r2SCAN+D3(BJ) run on Sn4S5Se2Te (P3m1), -2.25% uniaxial strain along [11-20], other dimensions held finished: density of states within about 0.4 eV of the Fermi level = 0.141 states/eV per atom, energy relative to the unstrained cell = 4.822 meV/atom, uniaxial stress, positive in tension = -2.663 GPa
PBEsol+DMFT run on Co3In3Ni2 (P-62m, no. 189), fixed Pd2Co3In3 cell finished: largest lasting moment of a d shell in the paramagnet = 1.407 μB, largest instantaneous moment of a d shell = 1.778 μB, mass enhancement of the quasiparticles = 4.903
r²SCAN run on In3Ni4 (I4/mmm, no. 139) finished: formation energy = 0.02 eV/atom
HSE06 run on AsB4PSb2 (Amm2, no. 38), under 1 GPa pressure finished: volume = 15.0 Å³/atom